Calculated properties

We ran RPBE on a single Al adatom at an A step (with a square microfacet) of Ag(111) (remark: the same calculation in r2SCAN+rVV10 missed its lab check on metal adatoms; the adatom is metastable, as it's lower once it enters or rearranges the surface) and found that its adatom adsorption energy at the lower step edge, referenced to the isolated atom (negative if bound) is -2.893 eV. We ran r2SCAN+rVV10//rev-vdW-DF2 on the reaction Si3H8* → SiH3SiH2* + SiH3* on Si-terminated tetragonal WSi2(112) precovered with 14.5 F per nm² (cell cross-section 1.24 nm^2) (remark: the same calculation in rev-vdW-DF2 missed its lab check on clean surfaces' barriers; the layer has a lower arrangement that the search missed; the surface itself rearranges; counts from the reactant's rearranged layer; may include a further rebuilding of the surface; a lower path may have been missed; only an estimate, as no saddle converged) and found that its transition-state energy referenced to the vapor-phase reactant is 2.10 eV. We ran DD-r2SCAN on Bi on Al's site in alpha-Al2O3 [R-3c] (net spin 0 μB at charge +2 and 1 μB at charge +1) and found that its offset ΔQ of the potential energy curve minima for charge states +2 and +1 is 2.63 amu^½ Å and its largest shift in atomic position between the relaxed +2 and +1 charge states is 0.16 Å. When an O vacancy with 2 N in place of 2 O beside it near the interface of amorphous HfO2 on amorphous SiO2 (a-HfO2 side of interface 1, d = 0.3 Å) is calculated with hybrid DFT (HSE06) (remark: one site in one model), the integrated spin density in charge state 0 is 0.00 Bohr magnetons. We ran HSE06 ΔSCF on r2SCAN+rVV10 geometries on a surface Si atom (bonded to H and 2 Si, and to C of the adsorbate; 1.6 Å below the adsorbate-free surface's top heavy atom) beside reacted HCOOH (inserted into a surface Si-Si bond) on dimerized Si(100) (2×1) fully covered by NH2/H pairs, one per dimer, with the NH2 groups in line along one side of the row (areal coverage of 0.85 per square nanometer) (remark: other products may be lower) and found that its Si 2p3/2 core ionization energy (relative to the vacuum level of the surface with no adsorbate, calibrated using one experimental peak) is 103.93 eV and its binding energy offset of the silicon 2p3/2 photoemission peak from the substrate's own peak is 0.58 eV. When an In atom (bonded to 6 O; 3.48 Å from the defect) at an O vacancy with one H 3.6 Å away (charge -1; as H on metal; the missing O was bonded to 2 In and 1 Zn; the metals nearest to the vacant site are Zn at 1.4 Å, Ga at 1.5 Å, In at 2.4 Å, Zn at 2.9 Å and Zn at 3.5 Å) in amorphous phase of InGaZnO4 (3 K/ps quench) is calculated with HSE06 on r2SCAN geometries (remark: such values missed their lab check, which had only other elements; a learned potential made the glass; metals trap two of the electrons, and in HSE06 such forms are almost never as stable as charge +1), the C_Q(¹¹⁵In) is -134 MHz. We ran r2SCAN with a full core hole on an O atom (neighbours Zn at 1.82 Å (which has 3 O), Zn at 2.00 Å (4 O), Zn at 2.06 Å (4 O), Zn at 2.16 Å (4 O); 2.46 Å from the defect) at an O vacancy (charge +2; the missing O was bonded to 4 Zn; nearest metals Zn at 2.1 Å, Zn at 2.3 Å, Zn at 2.3 Å, Zn at 2.4 Å and Zn at 2.9 Å) in amorphous Ga-Zn-O with Ga:Zn = 1:5 (spectrum broadened by 1 eV, photon energies calibrated using the experimental ZnO peak) (remark: such values missed their lab check; a learned potential made the glass) and found that its energy of the 5th of 5 peaks in the oxygen K-edge X-ray absorption spectrum is 545.3 eV. When a free-standing 1.9 nm thick (10-11) film of Re [P63/mmc] (18 atomic layers, both faces Re-terminated and cut 0.35 Å above the next layer, 300 K, current along [11-2-3]) is calculated with RPBE on rescaled r2SCAN geometries (remark: not checked against measurements), the ballistic conductance per unit width is 16.1 G₀/nm, the ballistic conductance per unit area is 0.652 ×10¹⁵ S/m², the ballistic conductance per unit area relative to bulk is 0.472 and the conductivity relative to bulk at the same constant relaxation time is 0.224. We ran r2SCAN on HSE06 geometries on the complex formed by a Mg-on-B substitution and a vacant N site in h-BN [P63/mmc] (at the measured lattice, charge +1, spin 1/2, about Cs symmetry, nucleus: B with 3 N at 1.44 to 1.45 Å, 3.78 Å from the atom with the most spin, mean of 2 alike) and found that its boron-11 quadrupole coupling constant (QCC) is 3.75 MHz and its integrated spin magnetization in the atom's Voronoi volume is 0.004 electrons. We ran r2SCAN+rVV10 on the band of the rock of CH3 bonded to Si (the highest in wavenumber of 3 such; 3 modes per cell) at the reacting site before the step O-SiMe3* + BCl3 → O-BCl2* + SiMe3Cl (earlier: SiMe3(NMe2) binds at O-H and loses NMe2 as HNMe2) on α-cristobalite SiO2(101) with a single-silanol density of 4.9 nm⁻² (supercell cross-section 1.6 nm²) (remark: not checked against measurements) and found that its infrared intensity per cell for polarization perpendicular to the surface is 17 km/mol. When interstitial Ge diffusion in titanium aluminum nitride (Ti2AlN) [P63/mmc] is calculated with DFT (r2SCAN) (remark: not checked against measurements), the barrier to migration parallel to the (001) plane is 0.22 eV, the upper bound on the 3D migration barrier is 7.32 eV and the highest saddle-point energy along the Ge diffusion path relative to bulk Ge is 1.96 eV. When the complex formed by an Al-on-Y substitution and a vacant O site in C-type Y2O3 (charge +1, spin 1/2, on the Y site with 6 O at a mean 2.28 Å, about C1 symmetry, nucleus: Y with 5 O at 2.21 to 2.37 Å, with the most spin) is calculated with r2SCAN on HSE06 geometries, the integrated spin magnetization in the atom's Voronoi volume is 0.234 electrons. When a Cu-on-Mg substitution in ordered Mg0.25Zn0.75Se [P-43m] (atomically ordered alloy) is calculated with hybrid DFT (HSE06) (remark: a charge may not be stable; this method missed its lab check), the highest stable charge state is 1 e. When an O vacancy near the interfaces of Al2O3 over SiO2 on Si(001) (1.4 Å inside the a-SiO2 layer, measured from interface 4 at the lower Si (001) face, site with 2 Si neighbours) is calculated with hybrid DFT (HSE06) (remark: one site in one model), the integrated spin density in charge state +2 is 0.00 Bohr magnetons and the shortest Si–Si internuclear distance across the vacancy with defect charge q = +2 is 6.19 Å. When Ga-on-Si substitution near the SiO2/polar Al0.25Ga0.75N interfaces (3.7 Å into amorphous SiO2 from interface 1 (metal-polar Al0.25Ga0.75N(0001)/SiO2), site bonded to 4 O) is calculated with hybrid DFT (HSE06) (remark: one site in one model; shallow levels aren't counted), the sole stable charge state within the Al0.25Ga0.75N band gap is -1 e. We ran hybrid DFT (HSE06) on an Ag-on-Si substitution in β-Si3N4 [P63/m] (charge -1, spin 1, about Cs symmetry, nucleus: Si with 4 N at 1.69 to 1.74 Å, 3.19 Å from the atom with the most spin, mean of 2 alike) and found that its integrated spin magnetization in the atom's Voronoi volume is 0.008 electrons, its atomic s spin population ρ_s (PAW sphere) is -0.001 electrons and its integrated d spin density inside the atomic PAW sphere is 0.007 electrons. We ran hybrid DFT (HSE06) on C on O's site next to Sc on Hf's site in monoclinic HfO2 [P21/c] (charge 0, spin 1/2, on the O site with 3 Hf at a mean 2.08 Å, about C1 symmetry, nucleus: Hf with 6 O at 2.01 to 2.29 Å and 1 C at 2.49 Å, 2.49 Å from the atom with the most spin) (remark: the isotropic part lacks core polarization) and found that its ¹⁷⁷Hf A-tensor eigenvalue of smallest magnitude is 75.4 MHz, its ¹⁷⁷Hf principal hyperfine coupling constant (middle by magnitude) is 75.5 MHz and its largest-magnitude principal value of the ¹⁷⁷Hf hyperfine tensor is 96.0 MHz. When Ca on C's site in 4H-SiC [P63mc] (4H polytype, hexagonal (h) C site, charge +3, 1 unpaired electron, Ca relaxed off the site, no free-carrier scattering, 1e20 defects/cm³, averaged over directions) is calculated with r2SCAN + T-matrix and Boltzmann transport (remark: this method missed its lab check on dopants that give free carriers; leaves out scattering by the defect's spin or reorientation; may not be converged in the phonon mesh; rough, as its electronic state depends on the k-points), the LTC at 300 K with the defect modelled solely by its mass difference ΔM is 298 W m⁻¹ K⁻¹. When a free-standing (001) film of 6 cation layers cut from polar orthorhombic (Pca21) ZrO2 (polar axis c, 1×2 cell, with 2 × (OH⁻ added on the positive face and H⁺ added on the negative face), doped with 1 Y for Zr and 1 interstitial H per 53 Å² cell, dopants in the outermost cation layer at the polarization's negative face) is calculated with one-shot HSE06 on r2SCAN+rVV10 orbitals and geometries (remark: the same calculation in r2SCAN+rVV10 missed its lab check), the ΔE_seg of Y from the middle of the slab (favorable if < 0) is -1.292 eV per Y. We ran r2SCAN+rVV10//rev-vdW-DF2 on the reaction chd* → cyclo[CH2CHCHCHCHCH]* + H* on Rh(111) precovered with 1.3 hfac per nm² (1.57 nm² cell, chd: 1,3-cyclohexadiene, hfac: hexafluoroacetylacetonate) (remark: the same calculation in rev-vdW-DF2 missed its lab check on clean surfaces' barriers; the slab's lower magnetic state isn't used) and found that its activation energy from the adsorbed reactant is 0.22 eV. When the second intermediate (Int2) for NH2O⁻ attack on SiH2(OH)-GeH3 (a cluster representing SiGe) leading to Si–Ge bond rupture in water (3 further explicit waters, etchant at 1 mol/L, associative path; at this point: with the bond broken and a new group on the center) is calculated with ωB97M-V/SMD//B3LYP-D4, the net atomic charge of the silicon centre from intrinsic atomic orbitals is 1.37 e and the charge of the departing Ge atom in the intrinsic atomic orbital basis is -0.38 e. When gaseous CH3C(CH2)CH3 (10 Pa in 100 Pa of N2) is calculated with unimolecular rate theory on ωB97M(2)//PBE0-D3(BJ) (remark: the same calculation in ωB97M-V missed its lab check on main-group rates; faster routes may be missing), the log10 of the upper limit to the total single-step unimolecular decomposition rate in s⁻¹ at 100 °C is -35.3, the log10 of the upper limit to the total single-step unimolecular decomposition rate in s⁻¹ at 200 °C is -24.3, the log10 of the upper limit to the total single-step unimolecular decomposition rate in s⁻¹ at 300 °C is -17.0 and the log10 of the upper limit to the total single-step unimolecular decomposition rate in s⁻¹ at 400 °C is -11.9. When an O atom (neighbours In at 2.03 Å (which has 5 O), In at 2.04 Å (5 O), In at 2.16 Å (6 O); 3.88 Å from the defect) at an O vacancy (charge 0; the missing O was bonded to 1 In and 2 Ga; nearest metals In at 1.4 Å, Ga at 1.8 Å, Ga at 2.3 Å, In at 3.5 Å and In at 3.5 Å) in amorphous 3:1:1 indium-gallium-zinc oxide is calculated with DFT (r2SCAN) (remark: such values missed their lab check; a learned potential made the glass; it may ionize in a larger cell), the ¹⁷O quadrupolar coupling constant C_Q is 5.80 MHz and the electric field gradient asymmetry parameter is 0.11. When Be+Zr co-substituted rocksalt AlN (cation-site fractions: 8.33% Be, 8.33% Zr) (zero stress, one Al40Be4Zr4N48 special quasirandom structure (SQS)) is calculated with DFT-PBEsol (remark: the same calculation in r2SCAN+rVV10 missed its lab check), the ΔE relative to wurtzite is 184.5 meV per formula unit. We ran rev-vdW-DF2 on the surface reaction Ta(CO)2* → Ta(CO)* + CO* on the N termination of ε-phase TaN(10-11) (remark: this method puts whole depositions too far uphill) and found that its Δ_rE for separately adsorbed species is 0.82 eV. When gaseous Ta(SiMe3)F4 (name: tetrafluoro(trimethylsilyl)tantalum) is calculated with binary-encounter-Bethe (BEB) theory on G0W0 levels//ωB97X-D3(BJ) (remark: not checked against measurements), the electron-impact total ionization cross section (TICS) at 70 eV is 20.8 Å², the electron-impact total ionization cross section (TICS) at 100 eV is 20.9 Å², the electron-impact total ionization cross section (TICS) at 200 eV is 17.5 Å², the electron-impact total ionization cross section (TICS) at 500 eV is 10.7 Å² and the electron-impact total ionization cross section (TICS) at 1000 eV is 6.64 Å². We ran DFT (r2SCAN) on O diffusion along the Σ5 (001) twist grain boundary in bcc W (remark: this method missed its lab check) and found that its diffusion barrier of interstitial O along [310] is 1.02 eV and its diffusion barrier of interstitial O along [-130] is 1.02 eV. When the reaction CHOH* → CH* + OH* on Ir(100) is calculated with harmonic transition-state theory on optB88-vdW//rev-vdW-DF2 (remark: the same calculation in rev-vdW-DF2 missed its lab check on barriers), the log10 of the forward rate constant in s⁻¹ at 200 °C is 8.2, the log10 of the forward rate constant in s⁻¹ at 300 °C is 8.9, the log10 of the forward rate constant in s⁻¹ at 400 °C is 9.5 and the base-10 logarithm of the per-site reverse rate constant in s⁻¹ at 300 °C and unit coverages is 1.9. When F at the Σ5 (210)[001] symmetric tilt grain boundary in fcc Au (one solute atom per 0.76 nm²) is calculated with DFT-PBEsol (remark: the same calculation in r2SCAN missed its lab check), the ΔE_seg for the most stable segregation site, bulk Au substitutional reference (negative = attractive) is -0.46 eV. When an H atom (neighbours Ga at 1.61 Å (which has 3 O); nearest O at 2.54 and 2.57 Å; H at 1.82 Å) at an O vacancy holding two H (charge +1; as two H on metals; the missing O was bonded to 2 Ga and 1 Zn; nearest metals Ga at 1.8 Å, Ga at 2.2 Å, Zn at 2.3 Å, Ga at 2.9 Å and Ga at 3.2 Å) in amorphous Ga-Zn-O with Ga:Zn = 5:1 is calculated with DFT (r2SCAN) (remark: a learned potential made the glass; the structure isn't a minimum in HSE06; this form is never the stable one in HSE06), the s contribution to the local spin moment in the PAW sphere is 0.087 electrons. We ran a mean-field microkinetic model on rev-vdW-DF2 (worse than guessing on published processes) on thermal ALD of Ni2Al3 on Al-terminated Ni2Al3(10-11) using Ni(PF3)4, AlI3 and H2 in sequence (doses: 10 Pa for 2 s then 100 Pa for 10 s then 100 Pa for 10 s, with 5 s purges) (remark: this model missed its lab check; no growth of Ni2Al3; that may be false, as this functional puts deposition too far uphill) and found that its net Al growth per cycle at 100 °C is 0.00 atoms/nm², its net Ni growth per cycle at 100 °C is 0.00 atoms/nm², its net Al growth per cycle at 200 °C is 0.00 atoms/nm², its net Ni growth per cycle at 200 °C is 0.00 atoms/nm², its net Al growth per cycle at 300 °C is 0.00 atoms/nm² and its net Ni growth per cycle at 300 °C is 0.00 atoms/nm². We ran DFT (r2SCAN) on Si3Ge (space group P-4m2) in which In replaces 3.12% of the Ge atoms (3.8×10²⁰ cm⁻³) (chemically ordered alloy, periodic neutral impurities, r2SCAN lattice of the undoped host, spin-orbit coupling neglected) (remark: not checked against measurements) and found that its ratio of free-hole concentration to dopant concentration is 1.